DFT results

GeSi2C2Sn (P3m1), N substitutional on C (NC) (next to 1 Si), with 25% nitrogen; DFT-PBEsol (remark: doubtful); N(E) within ~0.4 eV of E_F 0.138 states/eV per atom
Nb3Ti5Si8 (niobium titanium silicide) (Cmmm), neutral Ti vacancy defect (VTi) (site 3 of 3), 32 atoms per supercell, pure elements as reference; DFT-r2SCAN; formation enthalpy 2.11 eV
Ge3C (P3m1), neutral native Ge interstitial (Ge_{i}), simulation box of 32 atoms; DFT-PBE; largest host-atom relaxation distance 1.704 angstrom
rock-salt indium nitride(001) surface (Fm-3m), 11.6 Å thick film; DFT-PBEsol (remark: doubtful); work function φ 4.31 eV
cotunnite-type calcium hydride(010) surface (Pnma), 7.1 Å thick film; HSE06@PBE; calculated band-gap energy 4.28 eV
1T-platinum diselenide, I substitutional on Se (ISe), sublattice concentration 1/18; DFT-PBE; N(E) within ~0.4 eV of E_F 0.295 states/eV per atom
cubic strontium titanate, Ni substitutional on Ti (NiTi), sublattice concentration 1/8; r2SCAN+rVV10; substitutional energy 8.24 eV
ordered Hf0.5Ti0.5S2, neutral Ti vacancy defect (VTi) in a sheet, simulation box of 36 atoms; optB86b-vdW; net spin magnetic moment per cell 1.991 μB; maximum site-projected spin moment 0.256 μB
Rh2Sn intermetallic (Pnma); DFT-PBEsol; formation energy -0.38 eV atom⁻¹
Mo2S2SeTe (P3m1), neutral Se vacancy (site 2 of 2), 36-atom cell; rVV10 (remark: doubtful); net spin magnetic moment per cell 0.124 μB; maximum site-projected spin moment 0.035 μB
half-Heusler TaCoSb(110) surface, 6.3 Å thick film; PET-OMat-S (machine-learned potential); surface energy 1.06 J/m^2
chromium(III) telluride (R-3); LAK; N(E) within ~0.4 eV of E_F 0.231 states/eV per atom; DOS spin polarization near E_F 72.78 %; maximum site-projected spin moment 3.422 μB; vs experimental value: Cr2Te3 (P-31c): ordered moment = 2.1 μB (for Cr, neutron diffraction)
WMoO6 (P4mm), neutral Mo-on-W antisite, 32-atom cell, from the pure elements; DFT (LDA) (remark: doubtful: it includes the strain energy of another functional's geometry); formation enthalpy 1.00 eV
In2GaAl3N6 (P3m1), Si substituting for N (site 6 of 6), 1 in 18; DFT-r2SCAN; substitutional energy 5.38 eV
ordered Sc0.5Al0.5N (Cmmm), neutral Al vacancy defect (VAl), +1.6% biaxial strain in the (110) plane (cubic {100}), 32-atom supercell; DFT (LDA); maximum site-projected spin moment 0.086 μB
WTiIr2O8 (tungsten titanium iridium oxide) (Immm), neutral O vacancy defect (VO) (next to 1 Ir, 1 Ti and 1 W), 24 atoms per supercell, pure elements as reference; DFT-PBEsol; formation enthalpy 3.83 eV
TiRe, (010) film, about 9 Å thick ({110} on the underlying cubic axes), with Hf for the outermost Ti; RPBE; N(E) within ~0.2 eV of E_F 1.086 states/eV per atom
AlSe (C2/m), sheet, 2 layers; optB88-vdW; calculated lowest direct band-gap energy E_dir 2.671 eV
half-Heusler yttrium platinum bismuthide, neutral Bi vacancy defect (VBi), 24 atoms per supercell, pure elements as reference; DFT (LDA); formation enthalpy 3.58 eV
InGaTeSe (P2/m); DFT (LDA) (remark: doubtful: it includes the strain energy of another functional's geometry); mixing enthalpy with respect to P2/m InGaTe2 and P2/m InGaSe2 34.76 meV/atom
titanium disulfide (P-3m1), ultrathin sheet, 1L; PBE+D3(BJ); formation energy -1.30 eV atom⁻¹
wurtzite ZnS (P63mc), Au substituting for Zn, 25% Au; DFT-PBEsol; a 3.796 angstrom; cell parameter along the c axis 6.348 angstrom; average of the 4 shortest interatomic distances from the doping site 2.403 angstrom; relative change in volume per atom 2.895 %
ScVMnCo (P4mm), (110) surface, 8.3 Å film; DFT-PBE (remark: doubtful); work function φ 3.99 eV
monoclinic hafnium oxide(010) surface (P21/c), 10.3 Å thick film; RPBE; ionization energy 3.43 eV
WGeSi(010) surface (Cm), 9.2 Å thick film; DFT-PBEsol; work function φ 4.47 eV
Ta3ZrNb2Sn2 intermetallic (Pmm2); DFT-PBE; N(E) within ~0.4 eV of E_F 1.075 states/eV per atom
TiSiC2 (P3m1), Sc substitutional on Ti (ScTi) (site 1 of 3), sublattice concentration 1/9; TPSS (remark: doubtful: it includes the strain energy of another functional's geometry); substitutional energy 1.04 eV
NbMoSe4 (niobium molybdenum selenide) (P-6m2), neutral Mo-on-Nb antisite (MoNb), simulation box of 24 atoms; GFN1-xTB (tight binding); N(E) within ~0.4 eV of E_F 0.445 states/eV per atom
BaThTe4 (C2/m); DFT-PBEsol; min. optical phonon freq. at Γ (imag. as negative) 50.24 cm^-1
zinc-blende gallium antimonide (F-43m); DFT-PBEsol (remark: doubtful: the k-mesh, or the interpolation on it, may be too coarse); longitudinal sound velocity v_l (polycrystalline) 3.878 km s⁻¹; S-wave velocity of the polycrystalline material 2.202 km s⁻¹; Debye characteristic temperature from elastic data 238.5 K; vs experimental value: longitudinal speed of sound = 4.26 km/s (298 K), transverse speed of sound = 2.52 km/s, Debye temperature = 266 K (referred to 0 K)
Au5Sb (gold antimonide) (R32); SCAN; N(E) within ~0.4 eV of E_F 0.275 states/eV per atom
MgCdZnTe3 (magnesium cadmium zinc telluride) (P3m1), (11-20) facet, 6.8 Å thick film; PBE+D3; electron affinity χ 3.59 eV